Ge vacancy near the SiO2/Si0.5Ge0.5(001) interface (Si0.5Ge0.5 strained to Si), distance into Si0.5Ge0.5 from interface 2: 9.1 Å, first coordination shell of 2 Ge and 2 Si | r2SCAN meta-GGA (remark: one site in one model; shallow levels aren't counted; a nearby site is lower; a lower state of another sort isn't counted) | stable charge state q at EF = EV (Si0.5Ge0.5): -1 e | charge state with the lowest formation energy for EF at the CBM of Si0.5Ge0.5: -2 e